{"formula": "RbNaAuAs", "sg": "Ama2", "xc": "r2SCAN", "volume [Å³/atom]": 28.6}
{"formula": "hexagonal TaCu₃", "sg": "P6₃/mmc", "xc": "LAK", "volume [Å³/atom]": 13.8}
{"formula": "rhombohedral HgBe₃S₃Se", "sg": "R3m", "xc": "MACE-MPA-0 (machine-learned potential)", "volume [Å³/atom]": 17.9}
{"formula": "trigonal SiGe₂", "sg": "P3̄m1", "xc": "PET-MAD-S 1.6 (machine-learned potential)", "volume [Å³/atom]": 21.9}